Simulation summary

formula, symmetry, system, theory, calculated E_gap [eV]
Ag2Al, P-62m, -, HISS, 0.00
PbSn5Se6, #12, [001]–[010] shear strain: +3.6%, hybrid DFT (HSE06), 0.00
MgCdZn2S4, #8, "(001) biaxial strain, ε = +1.6%", r2SCAN+SOC, 2.42
Li2TlAsS4, #121, -, DFT (LDA), 1.21
LiO8, #5, "(001) biaxial strain, ε = -0.8%", HSEsol, 0.00
Pb2Si3, C2/m, -, hybrid DFT (HSE06), 0.00
In6NP5, P3m1, -, sX-LDA, 0.00
ordered Hf0.5Ti0.5N, #51, -, mBEEF, 0.00